tetragonal PdNiGe [P4/nmm, No. 129]
functional: PBEsol
density of states within about 0.2 eV of the Fermi level: 0.167 states/eV per atom
Drude plasma energy (mean over directions): 3.353 eV
Drude plasma energy (in the basal plane): 3.404 eV
Drude plasma energy (along c): 3.251 eV
resistivity times mean free path, ρλ (mean over directions): 27.46 10⁻¹⁶ Ω m²
resistivity times mean free path, ρλ (in the basal plane): 25.80 10⁻¹⁶ Ω m²

cubic YAu₂Al [Fm-3m, No. 225], on the lattice of YAu2In
functional: r2SCAN
density of states within about 0.2 eV of the Fermi level: 0.425 states/eV per atom
mean Fermi velocity: 8.236 10⁵ m/s

orthorhombic Ti₂BN [Cmcm, No. 63], +2.25% shear strain between [100] and [010]
functional: HSE06
density of states within about 0.2 eV of the Fermi level: 0.212 states/eV per atom
energy relative to the unstrained cell: 2.398 meV/atom
shear stress: 3.370 GPa

cubic Ti₃InB [Pm-3m, No. 221]
functional: WC
density of states within about 0.2 eV of the Fermi level: 0.727 states/eV per atom

LaRhSiN [P4/nmm]
functional: r2SCAN-L
density of states within about 0.2 eV of the Fermi level: 0.357 states/eV per atom

blue gold (AuIn₂)
functional: optB88-vdW
density of states within about 0.2 eV of the Fermi level: 0.349 states/eV per atom
mean Fermi velocity: 11.97 10⁵ m/s

rhombohedral Sr₂AuAl [R3m, No. 160]
functional: r2SCAN
density of states within about 0.2 eV of the Fermi level: 0.794 states/eV per atom
mean Fermi velocity: 3.931 10⁵ m/s
Drude plasma energy (mean over directions): 3.568 eV
Drude plasma energy (in the basal plane): 3.846 eV
resistivity times mean free path, ρλ (mean over directions): 20.23 10⁻¹⁶ Ω m²
resistivity times mean free path, ρλ (in the basal plane): 18.76 10⁻¹⁶ Ω m²

Zr2NbTe2 [I4/mmm]
functional: rVV10
density of states within about 0.2 eV of the Fermi level: 0.553 states/eV per atom
shear modulus (Hill average): 32.14 GPa
Young's modulus (Hill average): 80.26 GPa
elastic constant C11: 144.9 GPa
elastic constant C12: 78.66 GPa
elastic constant C13: 17.03 GPa

Cu2CdPbTe4 [I-42m]
functional: AM05
density of states within about 0.2 eV of the Fermi level: 0.255 states/eV per atom

CrB-type VB, -1.6% uniaxial strain along [010]
functional: LDA
density of states within about 0.2 eV of the Fermi level: 0.301 states/eV per atom
mean Fermi velocity: 3.928 10⁵ m/s

CaNi2Si [P63/mmc]
functional: SCAN
density of states within about 0.2 eV of the Fermi level: 0.535 states/eV per atom

tetragonal SrMg₄ [I4/m, No. 87]
functional: PBEsol
density of states within about 0.2 eV of the Fermi level: 0.496 states/eV per atom
Drude plasma energy (mean over directions): 4.797 eV
Drude plasma energy (in the basal plane): 4.947 eV
Drude plasma energy (along c): 4.481 eV
resistivity times mean free path, ρλ (mean over directions): 15.95 10⁻¹⁶ Ω m²
resistivity times mean free path, ρλ (in the basal plane): 15.19 10⁻¹⁶ Ω m²

rhombohedral LaNiAuGa [R3m, No. 160]
functional: M11-L
density of states within about 0.2 eV of the Fermi level: 0.720 states/eV per atom
mean Fermi velocity: 4.048 10⁵ m/s

hexagonal InFeO₃, at 12 GPa
functional: PBEsol
remark: not the ground state
density of states within about 0.2 eV of the Fermi level: 0.628 states/eV per atom
spin polarisation near the Fermi level: -85.03 %
largest spin moment on one atom: 2.246 μB

tetragonal AgPdSn₂ [P4/mmm, No. 123]
functional: SCAN+rVV10
density of states within about 0.2 eV of the Fermi level: 0.369 states/eV per atom
mean Fermi velocity: 8.051 10⁵ m/s

hexagonal TiAl₂ [P6₂22, No. 180], on the lattice of TiSi2
functional: PBEsol
density of states within about 0.2 eV of the Fermi level: 1.258 states/eV per atom

tetragonal Sr₄IrAu [P4/mmm, No. 123]
functional: r2SCAN-L
density of states within about 0.2 eV of the Fermi level: 0.235 states/eV per atom

tetragonal VMnCd [I4mm, No. 107]
functional: optB88-vdW
density of states within about 0.2 eV of the Fermi level: 0.465 states/eV per atom
mean Fermi velocity: 1.815 10⁵ m/s

TiNb2Pt [P42/mmc]
functional: MS1
density of states within about 0.2 eV of the Fermi level: 0.671 states/eV per atom

rutile IrO₂, +2% uniaxial strain along [100], other dimensions held
functional: revTPSS
density of states within about 0.2 eV of the Fermi level: 0.518 states/eV per atom
energy relative to the unstrained cell: 3.752 meV/atom
uniaxial stress, positive in tension: 6.129 GPa

tetragonal ZrAlSe [P4/nmm, No. 129], on the lattice of ZrGaSe
functional: PBEsol
density of states within about 0.2 eV of the Fermi level: 0.494 states/eV per atom
Drude plasma energy (mean over directions): 4.195 eV
Drude plasma energy (in the basal plane): 4.810 eV
Drude plasma energy (along c): 2.557 eV
resistivity times mean free path, ρλ (mean over directions): 17.44 10⁻¹⁶ Ω m²
resistivity times mean free path, ρλ (in the basal plane): 14.20 10⁻¹⁶ Ω m²

cubic Sn₄BN₃ [Pm-3m, No. 221]
functional: r2SCAN+SOC
density of states within about 0.2 eV of the Fermi level: 0.193 states/eV per atom

hexagonal Ag₅In [P-6m2, No. 187]
functional: PBEsol
density of states within about 0.2 eV of the Fermi level: 0.274 states/eV per atom
Drude plasma energy (mean over directions): 7.632 eV
Drude plasma energy (in the basal plane): 7.586 eV
Drude plasma energy (along c): 7.724 eV
resistivity times mean free path, ρλ (mean over directions): 10.71 10⁻¹⁶ Ω m²
resistivity times mean free path, ρλ (in the basal plane): 10.28 10⁻¹⁶ Ω m²

rhombohedral Nb₃Mo₃SnGe [R3, No. 146]
functional: r2SCAN
density of states within about 0.2 eV of the Fermi level: 0.381 states/eV per atom